Computed values

* Ir(111) (clean surface), surface Ir atom (bonded to 9 Ir, and to W of the adsorbate; 0.3 Å above the adsorbate-free surface's top heavy atom) beside the adsorbed product of the step WF5* → WF4* + F* (earlier: WF6 dissociates at its bond to F), adsorbed at a surface density of 0.98 × 10¹⁴ per cm²: PBEsol ΔSCF on r2SCAN+rVV10 geometries (remark: its lab check passed, but had no case like this; the product may have lower forms) Ir 4f7/2 core-level binding energy relative to E_F (calibrated against one experimental peak) 60.89 eV, binding energy offset of the iridium 4f7/2 photoemission peak from the substrate's own peak 0.08 eV